Simulation summary

Within DFT-PBEsol, TaPt4Zn3 [P4/mmm] is found to have a bulk modulus K of 213 GPa.

Within HISS, neutral niobium on the aluminum site (site 3 of 6) in Al$_6$Ni$_3$NbTa$_2$ [Cm, monoclinic] (supercell size: 36 atoms) is found to have an electronic DOS in a window of about ±0.4 eV centered on the Fermi energy of 0.437 states/eV per atom.

A silver substitutional on cadmium (site 4 of 6) in Cd$_6$STe$_5$ [P3m1, trigonal] (1 in every 18 substituted) was studied in r2SCAN+D3(BJ)-ATM (remark: doubtful), where its total magnetic moment per cell equals 0.423 μB and its maximum site-projected spin moment equals 0.056 μB.

NiFe$_3$Co$_4$ [P$\bar{6}$m2, hexagonal] was studied in DFT-PBEsol (remark: doubtful), where its electronic DOS in a window of about ±0.4 eV centered on the Fermi energy equals 1.461 states/eV per atom and its spin polarization near the Fermi level equals -23.53 %.

A (010) slab of Zn$_2$NiSc$_3$ [Cmmm, orthorhombic] (13.7 Å slab) was studied in DFT-HSE06 (remark: doubtful: it includes the strain energy of another functional's geometry), where its E$_{surf}$ equals 1.43 J/m^2.

Within optB88-vdW, V$_2$Ta$_{16}$N$_9$ [C2/m, monoclinic] (two solute atoms near each other) (remark: doubtful: it includes the strain energy of another functional's geometry) is found to have a defect–defect interaction energy (negative if attractive) of 0.017 eV.

A (001) film of Pd4Au3 (about 10 Å thick ({110} on the underlying cubic axes), with Pt for the outermost Pd) was studied in DFT-r2SCAN, where its electronic DOS in a window of about ±0.2 eV centered on the Fermi energy equals 1.086 states/eV per atom.

Within DFT-PBEsol, the neutral gallium vacancy in GaCsSe$_2$ [C2/c, monoclinic] (supercell size: 32 atoms) is found to have a total magnetic moment per cell of 1 μB and a maximum site-projected spin moment of 0.226 μB.